Simulation summary

We ran DFT-r2SCAN on the palladium copper antimonide PdCuSb2 (#164) and found that its Pd 4d projected DOS at the Fermi level (states/eV per Pd atom) is 0.21, its Cu 3d projected DOS at the Fermi level (states/eV per Cu atom) is 0.14, its Sb 5s projected DOS at the Fermi level (states/eV per Sb atom) is 0.069 and its Sb 5p projected DOS at the Fermi level (states/eV per Sb atom) is 0.49.

We ran DFT-r2SCAN on the magnesium nickel germanide MgNi2Ge (#63) and found that its Ni 3d projected DOS at the Fermi level (states/eV per Ni atom) is 0.34, its Ge 4s projected DOS at the Fermi level (states/eV per Ge atom) is 0.042 and its Ge 4p projected DOS at the Fermi level (states/eV per Ge atom) is 0.30.

We ran r2SCAN+rVV10 on Br5La4S (#12) and found that its La 5d projected DOS at the Fermi level (states/eV per La atom) is 0.45, its La 4f projected DOS at the Fermi level (states/eV per La atom) is 0.10, its S 3p projected DOS at the Fermi level (states/eV per S atom) is 0.016 and its Br 4p projected DOS at the Fermi level (states/eV per Br atom) is 0.018.

When intermetallic Hf3NbRh2 (#123) is calculated with DFT-r2SCAN, the Hf 5d projected DOS at the Fermi level (states/eV per Hf atom) is 0.49, the Nb 4d projected DOS at the Fermi level (states/eV per Nb atom) is 1.11 and the Rh 4d projected DOS at the Fermi level (states/eV per Rh atom) is 0.33.

We ran DFT-r2SCAN on LaBC (P212121) and found that its La 5d projected DOS at the Fermi level (states/eV per La atom) is 0.53, its La 4f projected DOS at the Fermi level (states/eV per La atom) is 0.090, its B 2p projected DOS at the Fermi level (states/eV per B atom) is 0.14 and its C 2p projected DOS at the Fermi level (states/eV per C atom) is 0.11.

When the copper gallium selenide Cu3Ga7Se12 (#8) is calculated with DFT-r2SCAN, the Cu 3d projected DOS at the Fermi level (states/eV per Cu atom) is 0.051, the Ga 4s projected DOS at the Fermi level (states/eV per Ga atom) is 0.002, the Ga 4p projected DOS at the Fermi level (states/eV per Ga atom) is 0.002 and the Se 4p projected DOS at the Fermi level (states/eV per Se atom) is 0.017.

When intermetallic Sc5Co4Sn (#123) is calculated with DFT-r2SCAN, the Sc 3d projected DOS at the Fermi level (states/eV per Sc atom) is 0.28, the Co 3d projected DOS at the Fermi level (states/eV per Co atom) is 0.13, the Sn 5s projected DOS at the Fermi level (states/eV per Sn atom) is 0.015 and the Sn 5p projected DOS at the Fermi level (states/eV per Sn atom) is 0.19.

When intermetallic CaPd4ZnSn2 (#166) is calculated with DFT-r2SCAN, the Ca 3d projected DOS at the Fermi level (states/eV per Ca atom) is 0.30, the Pd 4d projected DOS at the Fermi level (states/eV per Pd atom) is 0.24, the Zn 3d projected DOS at the Fermi level (states/eV per Zn atom) is 0.008, the Sn 5s projected DOS at the Fermi level (states/eV per Sn atom) is 0.071 and the Sn 5p projected DOS at the Fermi level (states/eV per Sn atom) is 0.53.

When intermetallic Mg3Pd12Cu (#123) is calculated with DFT-r2SCAN, the Pd 4d projected DOS at the Fermi level (states/eV per Pd atom) is 1.08 and the Cu 3d projected DOS at the Fermi level (states/eV per Cu atom) is 0.16.

When intermetallic MgHfCoNi (#216) is calculated with DFT-r2SCAN, the Hf 5d projected DOS at the Fermi level (states/eV per Hf atom) is 0.53, the Co 3d projected DOS at the Fermi level (states/eV per Co atom) is 0.21 and the Ni 3d projected DOS at the Fermi level (states/eV per Ni atom) is 0.33.

We ran DFT-r2SCAN on CaNi6Al12 (R-3m) and found that its Ca 3d projected DOS at the Fermi level (states/eV per Ca atom) is 0.099, its Ni 3d projected DOS at the Fermi level (states/eV per Ni atom) is 0.13 and its Al 3p projected DOS at the Fermi level (states/eV per Al atom) is 0.11.

We ran DFT-r2SCAN on intermetallic CaIr4Zn8 (#139) and found that its Ca 3d projected DOS at the Fermi level (states/eV per Ca atom) is 0.25, its Ir 5d projected DOS at the Fermi level (states/eV per Ir atom) is 0.51 and its Zn 3d projected DOS at the Fermi level (states/eV per Zn atom) is 0.015.